Computed values

r²SCAN+rVV10 run on InGaO₃ (R3̄), biaxially strained by +2% in the (0001) plane (remark: without LO-TO splitting) finished: ω_max(Γ) = 643 cm-1
rigid-ion Morse (force field) run on GeO₂ (Pa3̄) (remark: without LO-TO splitting) finished: ω_max(Γ) = 916 cm-1; vs measured: GeO2 (rutile, P42/mnm): highest zone-centre phonon 870 cm⁻¹ (B2g Raman)